Calculated properties

compound	space group	system	functional	remark	N_p↑ − N_p↓ in the atom's PAW sphere [electrons]
wurtzite AlN	P63mc	Ca on Al's site next to interstitial H, charge +1, spin 1/2, about C1 symmetry, nucleus: N with 3 Al at 1.90 to 1.94 Å and 1 Ca at 2.24 Å, with the most spin	HSE06 hybrid DFT	-	0.495
monoclinic HfO2	P21/c	F on O's site next to Sr on Hf's site, charge 0, spin 1/2, on the O site with 3 Hf at a mean 2.08 Å, about C1 symmetry, nucleus: O with 1 O at 2.09 Å and 4 Hf at 2.19 to 2.43 Å, 2.09 Å from the atom with the most spin	HSE06 hybrid DFT	this charge is never the stable one	0.348